Within r2SCAN+rVV10, tetragonal KTlCl₂ (potassium thallium chloride) (#139) is found to have a net magnetization of 0.00 Bohr magnetons per atom.
tetragonal yttrium oxyfluoride was studied in optB86b-vdW, where its net magnetization equals 0.00 Bohr magnetons per atom.
hexagonal ScMoB₄ (scandium molybdenum boride) (#191) was studied in DFT (r2SCAN), where its net magnetization equals 0.00 Bohr magnetons per atom.
TlSiP (P-3m1) was studied in optB86b-vdW, where its net magnetization equals 0.00 Bohr magnetons per atom.
Within r2SCAN+rVV10, NdYSbTe3 (Pmm2) (remark: 4f moments left out) is found to have a net magnetization of 0.00 Bohr magnetons per atom.
Within r2SCAN+rVV10, cubic Cs₂S (cesium sulfide) (#225) is found to have a net magnetization of 0.00 Bohr magnetons per atom.
hexagonal BaS (barium sulfide) (#194) was studied in DFT (r2SCAN), where its net magnetization equals 0.00 Bohr magnetons per atom.
cubic Ti₃PdO (titanium palladium oxide) (#221) was studied in r2SCAN+rVV10, where its net magnetization equals 0.20 Bohr magnetons per atom.
orthorhombic ClCs₃Ge₂Pt₂ (#63) was studied in r2SCAN+rVV10, where its net magnetization equals 0.00 Bohr magnetons per atom.
tetragonal Ba₃H₂Ni₄P₄ (#139) was studied in DFT (r2SCAN), where its net magnetization equals 0.00 Bohr magnetons per atom.
Rb3NbTe4 (P-421c) was studied in r2SCAN+rVV10, where its net magnetization equals 0.00 Bohr magnetons per atom.
Within DFT (r2SCAN), YCdSi (I4/mmm) is found to have a net magnetization of 0.00 Bohr magnetons per atom.
Within DFT (PBEsol), cubic intermetallic Ca₂PdPt (#225) is found to have a net magnetization of 0.00 Bohr magnetons per atom.
Within DFT (r2SCAN), cubic Ca₂NH (calcium nitride hydride) (#227) is found to have a net magnetization of 0.00 Bohr magnetons per atom.
Within DFT (r2SCAN), trigonal ordered Na₀.₅Li₀.₅HgBi (#164) is found to have a net magnetization of 0.00 Bohr magnetons per atom.
Within DFT (r2SCAN), orthorhombic intermetallic CaPtCd (#62) is found to have a net magnetization of 0.00 Bohr magnetons per atom.
Within DFT (r2SCAN), BaMg2Pb2 (P4/nmm) is found to have a net magnetization of 0.00 Bohr magnetons per atom.
Within r2SCAN+rVV10, orthorhombic NaCdAs (sodium cadmium arsenide) (#62) is found to have a net magnetization of 0.00 Bohr magnetons per atom.
Within DFT (r2SCAN), rhombohedral CN₂Sn (#166) is found to have a net magnetization of 0.00 Bohr magnetons per atom.
PbTe2 (I4/mcm) was studied in r2SCAN+rVV10, where its net magnetization equals 0.00 Bohr magnetons per atom.
rhombohedral Na₃AlF₆ (sodium hexafluoroaluminate) (#146) was studied in r2SCAN+rVV10, where its net magnetization equals 0.00 Bohr magnetons per atom.
tetragonal CaZn₄O₅ (calcium zinc oxide) (#82) was studied in DFT (r2SCAN), where its net magnetization equals 0.00 Bohr magnetons per atom.
Within DFT (r2SCAN), cubic intermetallic LuRh₂In (#225) is found to have a net magnetization of 0.00 Bohr magnetons per atom.
Within DFT (PBE), tetragonal intermetallic MgPt₂In₄ (#123) is found to have a net magnetization of 0.00 Bohr magnetons per atom.
Within r2SCAN+rVV10, CsBTeS (Immm) is found to have a net magnetization of 0.00 Bohr magnetons per atom.
CsRbSn2Bi2 (P-6m2) was studied in r2SCAN+rVV10, where its net magnetization equals 0.00 Bohr magnetons per atom.
Ba2SmTaO6 (I4/m) was studied in DFT (r2SCAN) (remark: 4f moments left out), where its net magnetization equals 0.00 Bohr magnetons per atom.
Within DFT (r2SCAN), orthorhombic intermetallic Na₂Tl (#71) is found to have a net magnetization of 0.00 Bohr magnetons per atom.
orthorhombic ErISe (#59) was studied in r2SCAN+rVV10 (remark: 4f moments left out), where its net magnetization equals 0.00 Bohr magnetons per atom.
CsCl-type potassium iodide was studied in r2SCAN+rVV10, where its net magnetization equals 0.00 Bohr magnetons per atom.
hexagonal LiSnN (lithium tin nitride) (#186) was studied in optB86b-vdW, where its net magnetization equals 0.00 Bohr magnetons per atom.
Within DFT (r2SCAN), NiPdTe2 (R3m) is found to have a net magnetization of 0.00 Bohr magnetons per atom.